First-principles data

Task: estimate the harmonic transition-state theory on r2SCAN+rVV10//rev-vdW-DF2 result for the reaction SiN(CH3)2* → N(CH3)2* + Si* on Ni-terminated δ-Ni2Si(100) (axes b < a < c) (remark: the same calculation in rev-vdW-DF2 missed its lab check on barriers; the surface itself rearranges).
Answer: log10(k$_{rev}$/s⁻¹) at 300 °C, per site at unit coverages 7.2